First-principles data

## KAgInCl6(100) surface in C2, #5, 13.8 Å film
TM results
VBM depth below vacuum: 6.5 eV

## ScInAl2N4(11-20) surface in P3m1, #156, 5.0 Å film
DFT-r2SCAN results
VBM depth below vacuum: 4.7 eV

## La2WN4 in Fddd, (010) surface, 13.3 Å film
DFT-HSE06 results
VBM depth below vacuum: 4.7 eV

## Li2HfCl6 in R-3, #148, two-dimensional (2D) nanosheet, 3 layers
rVV10 results
VBM depth below vacuum: 8.1 eV

## SrAsH(110) surface in P21/m, #11, 6.3 Å film
r²SCAN+D3(BJ)+SOC results
VBM depth below vacuum: 3.8 eV

## GaBNP(11-20) surface in P3m1, #156, 6.4 Å film
DFT (LDA) results
VBM depth below vacuum: 5.6 eV

## Ba3Mg2As4(010) surface in C2/m, #12, 6.8 Å film
HSEsol results
VBM depth below vacuum: 3.1 eV

## Ir2InO6(11-20) surface in P-31m, #162, 5.1 Å film
DFT-r2SCAN results
VBM depth below vacuum: 5.7 eV

## In2NAs(110) surface in Pmc21, #26, 10.1 Å film
r²SCAN+SOC results
VBM depth below vacuum: 5.2 eV

## LiTl2GaF6(11-20) surface in P-3m1, #164, 5.9 Å film
DFT-PBEsol results
VBM depth below vacuum: 7.1 eV

## BaFeTeO6(11-20) surface in P312, #149, 5.1 Å film
DFT-HSE06 results
VBM depth below vacuum: 8.0 eV

## Ga2AlBAs4(010) surface in Cm, #8, 5.7 Å film
DFT-HSE06 results
VBM depth below vacuum: 5.5 eV

## ZnAl2Se4(101) surface in I-42m, #121, 9.7 Å film
DFT-HSE06 results
VBM depth below vacuum: 6.7 eV

## K2NaGaAs2, (010) film, about 7 Å thick, with Cs for the outermost K
TASK results
VBM depth below vacuum: 0.9 eV

## SrSnF6(001) surface in Fm-3m, #225, 13.1 Å film
DFT-PBEsol results
VBM depth below vacuum: 9.0 eV

## CaAl2Te4, (100) film, about 12 Å thick (on the ordered crystal's own axes)
DFT-PBEsol results
VBM depth below vacuum: 5.6 eV

## Ba2NiF6, (0001) surface slab, about 9 Å thick (on the ordered crystal's own axes)
DFT-HSE06 results
VBM depth below vacuum: 6.4 eV

## CsNiBr3(11-20) surface in P63/mmc, #194, 11.1 Å film
DFT (LDA) results
VBM depth below vacuum: 5.0 eV

## Ag3AuSe2 in R32, (10-10) surface, 4.2 Å film
DFT-HSE06 results
VBM depth below vacuum: 5.7 eV

## RbSiH3 in P21/m, (010) surface, 13.4 Å film
DFT-r2SCAN results
VBM depth below vacuum: 4.1 eV

## LuH2Br, V_Br^{0} center in a sheet, 32-atom cell
DFT-PBEsol results
VBM depth below vacuum: 3.8 eV

## GaAl3PSb3(11-20) surface in R3m, #160, 4.2 Å film
DFT-HSE06 results
VBM depth below vacuum: 5.7 eV

## chalcopyrite CdSnSb2(110) surface, 18.4 Å film
DFT-PBEsol results
VBM depth below vacuum: 4.5 eV

## Tl2MnCl2Br4(101) surface in I4/mmm, #139, 5.7 Å film
r²SCAN+rVV10 results
VBM depth below vacuum: 6.9 eV

## MgAuP(11-20) surface in P3m1, #156, 8.2 Å film
HISS+SOC results
remark: doubtful: this k-mesh is coarse for a metal
VBM depth below vacuum: 4.7 eV

## Mg2Nb2O7 in C2/m, (110) surface, 5.2 Å film
DFT-PBEsol results
VBM depth below vacuum: 7.2 eV

## SrI2-type EuI2(001) surface, 8.1 Å film
DFT-r2SCAN results
VBM depth below vacuum: 3.2 eV

## Ag2HgGeSe4 in I-42m, (100) surface, 5.9 Å film
DFT-r2SCAN results
VBM depth below vacuum: 5.9 eV

## Tl2HfSe3 in P21/m, #11, two-dimensional (2D) nanosheet, 1 layer
rVV10 results
VBM depth below vacuum: 4.1 eV

## ordered Ga0.2Al0.8N(100) surface in I-4, #82, 10.4 Å film
rSCAN results
VBM depth below vacuum: 6.0 eV

## Cs2Tl3Cl5(010) surface in C2/m, #12, 4.6 Å film
DFT-HSE06 results
VBM depth below vacuum: 5.8 eV

## AgCl(11-20) surface in R3m, #160, 4.2 Å film
DFT-HSE06 results
VBM depth below vacuum: 6.8 eV
experiment: AgCl (Fm-3m): ionisation energy 7.55 eV (UPS)